| compound | symmetry | system | functional | result |
|---|---|---|---|---|
| monoclinic SrMgAg2Au3 | C2 | keeping the CaMgAg2Au3 lattice | N12 | DOS near EF (about ±0.2 eV) 0.341 states/eV per atom |
| tetragonal CoPt7 | I4/mmm | ε_biax = +0.8% in the (001) plane | SOGGA | DOS near EF (about ±0.2 eV) 1.365 states/eV per atom; spin polarization near EF -23.22 %; largest local magnetic moment (spin contribution) 2.032 μB; total energy per atom referenced to zero strain 1.933 meV per atom; mean in-plane normal stress in the tension-positive convention 2.760 GPa |
| tetragonal Ca2MgPt4Ge3 | P-4m2 | - | r²SCAN+SOC | DOS near EF (about ±0.2 eV) 0.534 states/eV per atom |
| orthorhombic Mo3Pt3Co2 | Pmm2 | - | optPBE-vdW | DOS near EF (about ±0.2 eV) 0.994 states/eV per atom; spin polarization near EF -19.23 %; largest local magnetic moment (spin contribution) 1.370 μB |